Simulation summary

r²SCAN gives orthorhombic CdSnMg2O4 in Pmm2 a theoretical density of 4.168 g cm⁻³, an average nearest-neighbor distance of 2.034 Å, an a-axis lattice constant of 5.608 Å, a unit-cell parameter b of 5.641 Å, a unit-cell parameter c of 4.328 Å and a Mg-site bond length averaged over the 4 nearest neighbours of 1.985 Å.
r²SCAN gives Ni5CuAl4 in P4/mmm a theoretical density of 6.688 g cm⁻³, an average nearest-neighbor distance of 2.459 Å, an a-axis lattice constant of 2.871 Å, a unit-cell parameter c of 14.01 Å and an Al-site bond distance averaged over the first neighbor shell of 2.572 Å.
r²SCAN predicts that Ag2AuSbTe4 in I-42m has a theoretical density of 6.626 g cm⁻³, an average nearest-neighbor distance of 2.751 Å, an a-axis lattice constant of 6.401 Å, a unit-cell parameter c of 12.78 Å and an Au-site bond length averaged over the 4 nearest neighbours of 2.732 Å.
GGA-PBEsol gives tetragonal TiCrAl6 in P4/mmm a theoretical density of 3.666 g cm⁻³, an average nearest-neighbor distance of 2.676 Å, an a-axis lattice constant of 3.785 Å, a unit-cell parameter c of 8.276 Å and a Ti-site bond length averaged over the 12 nearest neighbours of 2.794 Å.